Formula & Space group & System & Functional & Remark & Result \\
\hline
Cs2PdI2Br4 & I4/mmm & holes & r2SCAN + SOC & The undoped crystal's own electrons and holes change the coefficient by 10 μV/K or more up to 10¹⁹ per cm³ at 600 K and up to 10²⁰ at 900 K, and the second set's often at heavier doping and lower temperature too. Those values, of which some even have their sign reversed, hang on the gap, and on giving electrons and holes the same relaxation time. r2SCAN usually makes a gap too narrow. HSE06 gives these bands a gap of 1.02 eV & maximum PF/τ at room temperature 7.0 ×10¹⁰ W/(m K² s); maximum PF/τ at 600 K 16 ×10¹⁰ W/(m K² s); maximum PF/τ at 900 K 23 ×10¹⁰ W/(m K² s) \\
monoclinic Mg$_{2}$Te$_{3}$O$_{8}$ & C2/c & electrons in the conduction band & HSE06 + SOC & - & maximum PF/τ at room temperature 17 ×10¹⁰ W/(m K² s); maximum PF/τ at 600 K 27 ×10¹⁰ W/(m K² s); maximum PF/τ at 900 K 30 ×10¹⁰ W/(m K² s) \\
Mg2Ta2O7 & P-1 & electrons & r2SCAN + SOC & - & maximum PF/τ at room temperature 13 ×10¹⁰ W/(m K² s); maximum PF/τ at 600 K 24 ×10¹⁰ W/(m K² s); maximum PF/τ at 900 K 24 ×10¹⁰ W/(m K² s) \\
alpha-rhombohedral B & - & holes & HSE06 + SOC & - & peak relaxation-time-normalized power factor at room temperature with S at least 100 μV K⁻¹ in absolute value 4.4 ×10¹⁰ W/(m K² s); peak relaxation-time-normalized power factor at 600 K with S at least 100 μV K⁻¹ in absolute value 13 ×10¹⁰ W/(m K² s); peak relaxation-time-normalized power factor at 900 K with S at least 100 μV K⁻¹ in absolute value 29 ×10¹⁰ W/(m K² s) \\
monoclinic ordered ZnSnSb$_{0.5}$As$_{1.5}$ & C2 & electrons in the conduction band & r2SCAN + SOC & The undoped crystal's own electrons and holes change the coefficient by 10 μV/K or more up to 10¹⁸ per cm³ at 600 K and up to 10¹⁹ at 900 K, and the second set's often at heavier doping and lower temperature too. Those values hang on the gap, and on giving electrons and holes the same relaxation time. r2SCAN usually makes a gap too narrow. HSE06 gives these bands a gap of 0.46 eV & maximum PF/τ at room temperature 4.1 ×10¹⁰ W/(m K² s); maximum PF/τ at 600 K 16 ×10¹⁰ W/(m K² s); maximum PF/τ at 900 K 35 ×10¹⁰ W/(m K² s) \\
orthorhombic SrCaZnSb$_{2}$ & Cmc2$_{1}$ & holes & HSE06 + SOC & - & peak relaxation-time-normalized power factor at room temperature with S at least 100 μV K⁻¹ in absolute value 2.4 ×10¹⁰ W/(m K² s); peak relaxation-time-normalized power factor at 600 K with S at least 100 μV K⁻¹ in absolute value 9.1 ×10¹⁰ W/(m K² s) \\
orthorhombic Cu$_{2}$ZnSiTe$_{2}$Se$_{2}$ & Fmm2 & holes & r2SCAN + SOC & The undoped crystal's own electrons and holes change the coefficient by 10 μV/K or more up to 10¹⁹ per cm³ at 600 K and up to 10¹⁹ at 900 K, and the second set's often at heavier doping and lower temperature too. Those values, of which some even have their sign reversed, hang on the gap, and on giving electrons and holes the same relaxation time. r2SCAN usually makes a gap too narrow. HSE06 gives these bands a gap of 0.85 eV & maximum PF/τ at room temperature 14 ×10¹⁰ W/(m K² s); maximum PF/τ at 600 K 37 ×10¹⁰ W/(m K² s); maximum PF/τ at 900 K 59 ×10¹⁰ W/(m K² s) \\
tetragonal Ag$_{2}$BeSiSe$_{4}$ & I$\bar{4}$ & electrons in the conduction band & HSE06 + SOC & - & peak relaxation-time-normalized power factor at 600 K with S at least 100 μV K⁻¹ in absolute value 4.6 ×10¹⁰ W/(m K² s); peak relaxation-time-normalized power factor at 900 K with S at least 100 μV K⁻¹ in absolute value 10 ×10¹⁰ W/(m K² s) \\